DFT results

We ran r²SCAN+SOC on AlNbCN in P3m1, #156 (remark: doubtful: it includes the strain energy of another functional's geometry) and found that its ΔH_f is -0.6 eV/atom.